1. Na3LaTi2Nb2O12 (C2): r²SCAN heat of formation -3.02 eV per atom
2. Hf2TaCo2 (Immm): r²SCAN nearest-neighbour Ta–Co distance 2.40 Å, nearest-neighbour Hf–Co distance 2.80 Å